{"formula": "ThP2O6F2", "sg": "P-3m1", "xc": "r²SCAN+rVV10", "electrons per atom (filled shells, Th 6d)": 1.3, "band centre from the valence band top (filled shells, Th 6d) [eV]": -3.73, "electrons per atom (filled shells, Th 5f)": 0.6, "band centre from the valence band top (filled shells, Th 5f) [eV]": -2.59, "electrons per atom (filled shells, P 3p)": 1.0, "band centre from the valence band top (filled shells, P 3p) [eV]": -4.96}
{"formula": "Sc₂Pt₅Zn", "sg": "Pbam, #55", "xc": "r2SCAN", "field gradient Vzz (Sc) [×10²¹ V/m²]": -0.84, "field gradient's asymmetry (Sc)": 0.08, "quadrupole coupling size (Sc) [MHz]": 4.48, "highest NQR line (Sc) [MHz]": 0.959, "field gradient Vzz (Zn) [×10²¹ V/m²]": 2.58, "field gradient's asymmetry (Zn)": 0.06}
{"formula": "Sc₃Al₄", "sg": "Immm, #71", "xc": "r2SCAN", "mean Bader charge (Sc) [e]": 1.28, "mean Bader charge (Al) [e]": -0.96}
{"formula": "Ag₂PdCr₂S₆", "sg": "C2/m, #12", "xc": "r2SCAN", "mean Bader charge (Ag) [e]": 0.41, "mean Bader charge (Pd) [e]": 0.61, "mean Bader charge (Cr) [e]": 1.41, "mean Bader charge (S) [e]": -0.71}
{"formula": "Fe₃PtAs₈", "sg": "P2/m, #10", "xc": "r2SCAN", "formation energy [eV/atom]": -0.2}
{"formula": "C12H14N2O3", "sg": "P-1", "xc": "r²SCAN+rVV10", "elastic constant (C24) [GPa]": -0.7, "elastic constant (C25) [GPa]": 3.5, "elastic constant (C26) [GPa]": 1.4, "elastic constant (C34) [GPa]": -0.2, "elastic constant (C35) [GPa]": 1.4, "elastic constant (C36) [GPa]": -1.3}
{"formula": "Co3O3(PO4)", "sg": "R3m", "xc": "r²SCAN+U shifted to the HSE06 gap", "refractive index at 589 nm (across c)": 2.22, "refractive index at 589 nm (along c)": 2.41}
{"formula": "K₃Sr₂UTe₆", "sg": "C2/m, #12", "xc": "r²SCAN+rVV10 shifted to the HSE06 gap", "calculated onset above band gap [eV]": 0.06, "onset of direct absorption at 10 per μm [eV]": 1.72, "direct absorption at 589 nm [per μm]": 7.9, "efficiency of an ideal solar cell 0.5 μm thick by direct absorption [%]": 29.9}
{"formula": "AuNbF₁₀", "sg": "P1̄, #2", "xc": "r²SCAN+rVV10 shifted to the HSE06 gap", "refractive index at 589 nm (at 9° from a)": 1.72, "refractive index at 589 nm (at 18° from b)": 1.74, "refractive index at 589 nm (at 26° from c)": 1.75}
{"formula": "Sr2TiSnO6", "sg": "Fm-3m", "xc": "r2SCAN", "distance to the next valence band [eV]": 0.00}
{"formula": "TiPt₅As", "sg": "P4/mmm, #123", "xc": "r2SCAN", "electrons per atom (filled shells, Ti 3d)": 2.7, "band centre from the Fermi level (filled shells, Ti 3d) [eV]": -3.60, "electrons per atom (filled shells, Pt 5d)": 8.9, "band centre from the Fermi level (filled shells, Pt 5d) [eV]": -4.17, "electrons per atom (filled shells, As 4s)": 1.7, "band centre from the Fermi level (filled shells, As 4s) [eV]": -12.78}
{"formula": "Rb₂LiYF₆", "sg": "Fm3̄m, #225", "xc": "r2SCAN", "electron effective mass [m_e]": 0.51}